DFT results

According to r2SCAN meta-GGA, AgNi7 (space group #123) has a lowest optical phonon at the zone centre (negative if imaginary) of 73.96 cm⁻¹.
According to r2SCAN meta-GGA, Nb2WSi6 (space group C222) has a density of states within about 0.2 eV of the Fermi level of 0.278 states/eV per atom.
According to DFT-LDA, HfNiPtPd (space group #47) has a density of states within about 0.2 eV of the Fermi level of 0.268 states/eV per atom and a mean Fermi velocity of 2.625 10⁵ m/s.
According to PET-OMat-S (machine-learned potential), MgCd2O3 (space group #164) (-0.75% biaxial strain in the (0001) plane) has a mean lattice thermal conductivity at 300 K of 4.936 W/(m K), a lattice thermal conductivity across the c axis at 300 K of 5.151 W/(m K), a lattice thermal conductivity along the c axis at 300 K of 4.507 W/(m K) and a mean lattice thermal conductivity at 300 K with a single isotope of each element of 4.998 W/(m K).
At the DFT (PBEsol) level, CdHgZnTe3 (space group #156) shows a lowest optical phonon at the zone centre (negative if imaginary) of 21.74 cm⁻¹.
At the optB88-vdW level, Cs2H2SSe (space group Pm) (remark: doubtful: it relaxed to a cell whose proportions differ from the given one's by over 8%) shows a hole mass (harmonic mean over directions) of 0.894 m_e.
According to r2SCAN meta-GGA, Sr4N2ClI (space group #166) (on the lattice of Ca4N2ClI) has a mean distance to the nearest neighbour of 2.653 Å and a mean distance from the Sr site to its 3 nearest neighbours of 2.516 Å.
According to BLYP, CrNi2Ag (space group #123) has a density of states within about 0.2 eV of the Fermi level of 1.019 states/eV per atom and a mean Fermi velocity of 2.980 10⁵ m/s.
At the DFT-LDA level, TiSTe (space group C2/m) shows a formation energy of -1.14 eV/atom.
According to r2SCAN meta-GGA, Fr2SeS2 (space group Cmc21) has a static dielectric constant of 7.8.
At the PET-OMat-S (machine-learned potential) level, LiO (lithium peroxide) (space group #136) (-0.8% uniaxial strain along [100]) shows a lowest optical phonon at the zone centre (negative if imaginary) of 159.8 cm⁻¹.
According to DFT (PBEsol), MnIrGa (space group #107) (on the lattice of MnCoGa) (remark: without LO-TO splitting) has a highest zone-center phonon frequency of 294 cm-1.
According to DFT (PBEsol), YLuO3 (space group #62) (+3% biaxial strain in the (001) plane) has a volume of 13.7 Å³/atom.
At the r2SCAN meta-GGA level, Pb4SnSe2Te3 (space group #160) (-4.5% biaxial strain in the (0001) plane) (remark: without LO-TO splitting) shows a highest zone-center phonon frequency of 150 cm-1.
According to LAK, Cs2SnCl4Br2 (space group #139) has a volume of 32.7 Å³/atom.
At the HSE06 hybrid DFT level, Ca4TaNbAs6 (space group #5) shows a calculated band gap of 0.00 eV.